First-principles data

formula, space group, functional, enthalpy of formation [eV per atom], measured
TlGd4Al3Ta2O16, P2_1/c, DFT (r2SCAN), -3.33, -
LaHgSb, Cmcm, r2SCAN+D4, -0.97, -
ZrPdAu, Pnma, DFT (r2SCAN), -0.79, -
Ta2O5, Cmmm, r2SCAN+rVV10, -2.98, Ta2O5 (phase not stated): formation enthalpy = -486 kcal/mol (298 K)
RhTaO4, Pnc2, DFT (r2SCAN), -2.17, -
Ta3AuC2, P-3m1, DFT-PBEsol, -0.56, -
ThTiN2, Pmmn, DFT (r2SCAN), -1.77, -
Nd2Pd2O7, Fd-3m, DFT (r2SCAN), -2.03, -
Cs2Li3Lu9O16, P-3m1, DFT (r2SCAN), -3.27, -
Ta3Ir2PtAl2Sb, I-4m2, DFT (r2SCAN), -0.73, -
half-Heusler ScRhTe, -, r2SCAN+rVV10, -1.20, -
RbZr2SeS3, Cmcm, r2SCAN+rVV10, -1.71, -
Ir2VO6, P4_2/mnm, DFT (r2SCAN), -1.50, -
Ag3SbS3, P2_12_12_1, DFT (r2SCAN), -0.20, "Ag3SbS3 (R3c): formation enthalpy = -141 kJ/mol (298 K, EMF)"
Sc8GeTe12, P-3m1, r2SCAN+rVV10, -1.25, -
MgS, Cm, DFT (r2SCAN), -1.63, MgS (Fm-3m): formation enthalpy = -84.39 kcal/mol (298 K)
Li4CaSi2S2, P-3m1, DFT (r2SCAN), -1.11, -
AlGeSe4, I-42m, r2SCAN+rVV10, -0.48, -
LiCaP, Pnma, DFT (r2SCAN), -1.20, -
Bi23AuAl8O48, Pm, r2SCANh, -1.65, -
Zr35N36, P-6m2, DFT (r2SCAN), -1.93, -
antiperovskite Ni3CuN, -, DFT (r2SCAN), -0.02, -
Hf9GeSi4, I4/mcm, DFT (r2SCAN), -0.75, -
Ba12Zn11PdZr2S28, Fmm2, HSEsol, -1.66, -
WOsIr2, Cmcm, DFT (r2SCAN), -0.32, -
Sc3Zr6GaGe7Te, Pmmn, r2SCAN+rVV10, -0.93, -
Y2ZnSe4, Fd-3m, r2SCAN+rVV10, -1.75, -
GeSi11C12, P31m, HSE06+D3, -0.29, -
HfSn3O8, Pmmm, DFT (r2SCAN), -2.34, -
Zr4VMoC2N2, Pmma, DFT (r2SCAN), -1.21, -
Al24Ge5TcO48, P2/m, PBE0, -2.82, -
CsNa2Ba2H5Cl2, I4/mmm, DFT (r2SCAN), -1.08, -